Computed values

[PBEsol on rescaled r²SCAN geometries] cobalt disilicide (CoSi2) (space group #225), freestanding 1.84-nm-thick (111)-oriented thin film, atomic layers: 18, termination: Si on Co (both surfaces), as-cut outer layer spacing: 0.77 Å, adsorbate: F (ordered, top surface), coverage: 8.2 atoms/nm², temperature: 300 K, current direction: [1-21] (remark: not checked against measurements; partly reconstructed from the ideal cut): ballistic conductance per width = 16.6 G₀/nm, ballistic conductance per cross-sectional area = 0.697 ×10¹⁵ S/m², ratio to the bulk's ballistic conductance per area = 0.851, ratio to the bulk's conductivity (at the same constant relaxation time) = 0.709, ratio to the clean film's ballistic conductance (along the same crystal direction) = 0.860
[optB88-vdW on rev-vdW-DF2 geometries] (0001)-oriented β-Si3N4 functionalized with OH (6.0 nm⁻²) and NH (6.0 nm⁻²), ordered monolayer of the silanetriol C18H40O3Si (O-H* + R-Si(OH)3 → O-Si(OH)2R* + H2O, R = octadecyl) (remark: not checked against measurements; the silanes aren't cross-linked; a small difference, which magnifies errors): reaction energy per added molecule (on going from 2.00 to 4.00 per nm², negative if favourable) = -2.2 eV
[HSE06 on r²SCAN geometries] amorphous Ga-Zn oxide (Ga:Zn = 1:2), Zn atom (bonded to 3 O; to 4 O without the defect; 2.01 Å from the defect) at an O vacancy (charge 0; the missing O was bonded to 1 Ga and 2 Zn; nearest metals Ga at 1.5 Å, Zn at 1.6 Å, Zn at 2.0 Å, Ga at 3.1 Å and Zn at 3.6 Å) (remark: such values missed their lab check; a learned potential made the glass): quadrupole coupling C_Q of ⁶⁷Zn = 28.8 MHz
[CCSD(T)//ωB97X-D3(BJ)] the gas-phase dissociative electron attachment e⁻ + ZrHCl → ZrH + Cl⁻ (remark: not checked against measurements; a ground state's spin is unsure): thermochemical threshold energy at 0 K = 1.78 eV